First-principles data

When oxygen vacancy near the a-La$_{2}$O$_{3}$/a-SiO$_{2}$ interface (interface 1, depth 1.6 Å into a-SiO$_{2}$, 2 silicon neighbors) is calculated with HISS (remark: one site in one model; shallow levels aren't counted; the defect moves or rebonds away from this site), the preferred charge state for a Fermi level at the valence band top of amorphous La$_{2}$O$_{3}$ is 2 e and the most stable charge state when E$_{F}$ lies at the CBM of a-La$_{2}$O$_{3}$ is 0.00 e.